Simulation summary

| formula | space group | functional | lattice constant a [Å] | observed |
|---|---|---|---|---|
| Heusler Co2TiAl | Fm-3m | MS2 | 5.820 | a = 5.848 Å (298 K) |